Simulation summary

When ordered CdAs1.25P0.75 (No. 1) is calculated with HSEsol (remark: doubtful: it includes the strain energy of another functional's geometry), the energy relative to the composition-weighted average of CdP2 and CdAs2 in their Pna21 forms is 20.64 meV atom⁻¹.